1. Cd2GeTe2Se [R3m, No. 160]: r2SCAN+rVV10 E_f -0.39 eV atom⁻¹
2. Hf2ReB2 [P4/mbm, No. 127], (301) face: PBEsol vacuum work function 4.01 eV
3. HfI2 [P63/mmc]: HSE06+D3 theoretical minimum direct energy gap 1.38 eV, theoretical band gap with SOC 0.67 eV, theoretical density 8.61 g/cc, energy relative to competing phases 10 meV/atom
4. Mg3VO2N2 [R-3m]: r2SCAN volume per atom 9.2 Å^3/atom